SnSi<sub>3</sub> (No. 63), -1.5% (100) biaxial strain by r²SCAN (remark: doubtful) => energy relative to the unstrained cell 4.563 meV/atom